At the r2SCAN level, an In atom (bonded to 5 O and 1 H; to 5 O without the defect; 2.44 Å from the defect) at an O vacancy holding one H (charge -1; as H on metal; the missing O was bonded to 1 In, 1 Ga and 2 Zn; nearest metals Ga at 1.7 Å, Zn at 1.9 Å, In at 2.4 Å, Zn at 2.5 Å and Ga at 3.5 Å) in a-InGaZnO4 model prepared by cooling at 3 K/ps (remark: not checked against measurements; a learned potential made the glass; it may ionize in a larger cell; metals trap two of the electrons, and in HSE06 such forms are almost never as stable as charge +1; without the cell's charged background, about 0.2 eV higher per unit of positive charge; with the core hole its sign may differ) shows an In 1s BE shift (initial state only) vs. mean In BE of the defect-free film of 0.49 eV and an In 1s BE shift (initial state only, same atom, defective minus pristine) of -0.02 eV.

According to r2SCAN, an In atom (bonded to 6 O; 3.68 Å from the defect) at an O vacancy (charge 0; the missing O was bonded to 3 In and 1 Zn; nearest metals Zn at 1.9 Å, In at 2.0 Å, In at 2.1 Å, In at 2.3 Å and In at 3.7 Å) in amorphous In-Ga-Zn oxide (In:Ga:Zn = 4:1:1) (remark: not checked against measurements; a learned potential made the glass; it may ionize in a larger cell; with the core hole its sign may differ) has an In 1s BE shift (initial state only) vs. mean In BE of the defect-free film of -0.07 eV and an In 1s BE shift (initial state only, same atom, defective minus pristine) of 0.07 eV.

According to r2SCAN, an In atom (neighbours O at 2.05, 2.06, 2.25 and 2.47 Å; H at 1.79 Å; nearest metal In at 3.05 Å; 1.79 Å from the defect) at an O vacancy holding two H (charge 0; as two H on metals; the missing O was bonded to 4 In; nearest metals In at 1.9 Å, In at 2.4 Å, In at 2.6 Å, In at 3.5 Å and In at 3.6 Å) in amorphous In-Ga-Zn oxide (In:Ga:Zn = 2:1:1) (remark: not checked against measurements; a learned potential made the glass; includes a lasting rearrangement of the glass; with the core hole its sign may differ) has an In 1s BE shift (initial state only) vs. mean In BE of the defect-free film of 0.84 eV and an In 1s BE shift (initial state only, same atom, defective minus pristine) of 0.57 eV.

At the r2SCAN level, an In atom (bonded to 5 O; 3.65 Å from the defect) at an O vacancy (charge 0; the missing O was bonded to 3 In; nearest metals In at 1.8 Å, In at 2.3 Å, In at 2.3 Å, In at 3.1 Å and In at 3.6 Å) in a-In–Ga–Zn–O with cation ratio In:Ga:Zn = 10:1:1 (remark: not checked against measurements; a learned potential made the glass; it may ionize in a larger cell; with the core hole its sign may differ) shows an In 1s BE shift (initial state only) vs. mean In BE of the defect-free film of -0.03 eV and an In 1s BE shift (initial state only, same atom, defective minus pristine) of 0.12 eV.

According to r2SCAN, an In atom (bonded to 5 O; 3.71 Å from the defect) at an O vacancy (charge +2; the missing O was bonded to 3 In; nearest metals In at 2.5 Å, In at 2.7 Å, In at 2.8 Å, In at 2.9 Å and In at 3.6 Å) in amorphous-phase In2O3 (remark: not checked against measurements; a learned potential made the glass; without the cell's charged background, about 0.2 eV higher per unit of positive charge; with the core hole its sign may differ) has an In 1s BE shift (initial state only) vs. mean In BE of the defect-free film of 0.05 eV and an In 1s BE shift (initial state only, same atom, defective minus pristine) of 0.00 eV.